DFT results

When an O vacancy with added H near the interface of SiO2 on the polar faces of 4H-SiC (0.9 Å into the amorphous SiO₂ from interface 1, the Si face (0001) of 4H-SiC against SiO₂) is calculated with DFT-HSE06 (remark: one site in one model; a metastable level; the passivant doesn't stay bonded at the defect; this method missed its lab check), the transition level above valence band of 4H-SiC (+3/+2) is 0.81 eV.